DFT results

Task: estimate the HSE06@PBE result for W4S3Se5 (No. 8).
Answer: computed smallest direct gap 1.711 eV

Task: estimate the PBEsol result for Ca2K3SbO6 (No. 70) (+1.12% shear strain between [001] and [010]).
Answer: computed smallest direct gap 2.909 eV